Within r2SCAN+SOC, N_i^0 in CaLaN4 (C2, monoclinic) (24-atom cell, from the pure elements) (remark: doubtful: it includes the strain energy of another functional's geometry) is found to have an E_f of 1.79 eV.
Within r2SCAN+D3(BJ)-ATM, Li_i^0 in ordered Hf0.25Zr0.75S1.5Se0.5 (P1, triclinic) (24-atom cell, from the pure elements) (remark: doubtful: it includes the strain energy of another functional's geometry) is found to have an E_f of -1.88 eV.
V_W^0 (next to 1 Ge and 9 Si) in VW4Ge2Si8 (Fmm2, orthorhombic) (45-atom cell, from the pure elements) was studied in GGA-PBEsol, where its E_f equals 3.29 eV.
Within GGA-PBEsol, V_F^0 (2-fold site) in AgNi2GaF8 (Cmmm, orthorhombic) (24-atom cell, from the pure elements) is found to have an E_f of 3.57 eV.
A neutral Ni vacancy (next to 5 Al, 3 Hf and 6 Ni) in HfNi4Al3 (R-3m) (32-atom cell, from the pure elements) was studied in HSE (remark: doubtful: it includes the strain energy of another functional's geometry), where its E_f equals 0.99 eV.
Within r²SCAN, a neutral S vacancy in ScSeS (P-1) (36-atom cell, from the pure elements) is found to have an E_f of 2.61 eV.
V_Ga^0 (site 1 of 2) in InGa4AlSb6 (P2, monoclinic) (24-atom cell, from the pure elements) was studied in GGA-PBEsol (remark: doubtful: the k-mesh, or the interpolation on it, may be too coarse), where its E_f equals 1.82 eV.
Within r²SCAN, v_Al^0 in V5Al2C3 (R-3m, rhombohedral) (40-atom cell, from the pure elements) is found to have an E_f of 3.13 eV.
Within GGA-PBEsol, He_i^0 in double perovskite Ba2LuSbO6 (40-atom cell, from the pure elements) is found to have an E_f of 1.52 eV.
V_Se^0 (site 2 of 2) in Y8Pt3PSe4 (R-3m, rhombohedral) (32-atom cell, from the pure elements) was studied in r2SCAN+SOC (remark: doubtful: it includes the strain energy of another functional's geometry), where its E_f equals 4.63 eV.
Within GGA-PBEsol, Cl_i^0 in Ca2NiTe4O10Cl2 (P-1, triclinic) (38-atom cell, from the pure elements) is found to have an E_f of 0.82 eV.
Within r²SCAN, a neutral Si vacancy (next to 9 Si, 4 Ti and 1 W) in Ti3WSi8 (C222) (24-atom cell, from the pure elements) is found to have an E_f of 1.94 eV.
Within r²SCAN, V_S^0 (site 1 of 5) in Mg2Zn4S5Se (Cm, monoclinic) (36-atom cell, from the pure elements) is found to have an E_f of 4.32 eV.
Se_i^0 in ordered Hf0.25Zr0.75Se1.5Te0.5 (P3m1, trigonal) (36-atom cell, from the pure elements) was studied in r²SCAN (remark: doubtful: it includes the strain energy of another functional's geometry), where its E_f equals 1.81 eV.
Within r²SCAN, a neutral Pt-on-Ni antisite in CoPt2Ni (Pmm2) (32-atom cell, from the pure elements) is found to have an E_f of 0.02 eV.
V_Si^0 (site 8 of 8) in Si2CGe (Cm, monoclinic) (48-atom cell, from the pure elements) was studied in GGA-PBEsol, where its E_f equals -0.70 eV.
V_Te^0 (site 1 of 4) in TiMo3Te8 (P-6m2, hexagonal) (36-atom cell, from the pure elements) was studied in HSE (remark: doubtful: it includes the strain energy of another functional's geometry), where its E_f equals 2.49 eV.
Au_Cu^0 in Au4Cu (C2/m, monoclinic) (30-atom cell, Au-rich) was studied in r²SCAN, where its E_f equals 0.14 eV.
Within HSE, V_Ir^0 in Y3Ir2Ga9 (C2/m, monoclinic) (28-atom cell, from the pure elements) (remark: doubtful: it includes the strain energy of another functional's geometry) is found to have an E_f of 1.60 eV.
V_Zr^0 in BaZrWN4 (P21/m, monoclinic) (28-atom cell, from the pure elements) was studied in MS-PBEl (remark: doubtful: it includes the strain energy of another functional's geometry), where its E_f equals 9.81 eV.
V_O^0 (site 2 of 2) in LaBiAl2O6 (R3, rhombohedral) (40-atom cell, from the pure elements) was studied in MACE-MPA-0+D3(BJ) (machine-learned potential), where its E_f equals 6.07 eV.
Within r2SCAN-L, a neutral Hf-on-Ti antisite in HfTiS2Se2 (C2/m) (36-atom cell, from the pure elements) (remark: doubtful: it includes the strain energy of another functional's geometry) is found to have an E_f of -0.69 eV.
H_i^0 in AuBiOS (Cmme, orthorhombic) (32-atom cell, from the pure elements) was studied in GGA-PBEsol (remark: doubtful: the cell's symmetry or starting geometry may have kept it from a lower structure), where its E_f equals 1.08 eV.
Within MACE-MPA-0 (machine-learned potential), V_Si^0 (site 2 of 5) in Sn2Si5 (C2/m, monoclinic) (42-atom cell, Sn-rich) is found to have an E_f of 0.92 eV.
Within HSE, V_Sc^0 (site 1 of 7) in ordered Sc7Hf0.5Ti0.5 (Amm2, orthorhombic) (32-atom cell, from the pure elements) (remark: doubtful: it includes the strain energy of another functional's geometry) is found to have an E_f of 1.78 eV.
V_Sc^0 (12-fold site) in Y2Sc2O (P4/mmm, tetragonal) (30-atom cell, from the pure elements) was studied in GGA-PBEsol, where its E_f equals 1.70 eV.
S_i^0 in Pb3SnSSe3 (Pmm2, orthorhombic) (32-atom cell, from the pure elements) was studied in LDA+SOC (remark: doubtful: it includes the strain energy of another functional's geometry), where its E_f equals 0.53 eV.
A neutral C vacancy in Mg2Sc6CO (Fm-3m) (40-atom cell, from the pure elements) was studied in LDA (remark: doubtful: it includes the strain energy of another functional's geometry), where its E_f equals 2.21 eV.
Within GGA-PBEsol, V_Se^0 (site 1 of 2) in ordered ZnS0.25Se0.75 (I-42m, tetragonal) (32-atom cell, from the pure elements) is found to have an E_f of 3.50 eV.
A neutral La vacancy in LaAuGa2 (R-3m) (32-atom cell, from the pure elements) was studied in OFR2 (remark: doubtful: it includes the strain energy of another functional's geometry), where its E_f equals 3.89 eV.
O_i^0 in NaIn3 (Pm-3m, cubic) (32-atom cell, In-rich) was studied in BEEF-vdW (remark: doubtful: it includes the strain energy of another functional's geometry), where its E_f equals -2.07 eV.
Within r2SCAN+SOC, La_i^0 in La4InGe (P21/m, monoclinic) (24-atom cell, from the pure elements) (remark: doubtful: it includes the strain energy of another functional's geometry) is found to have an E_f of 0.73 eV.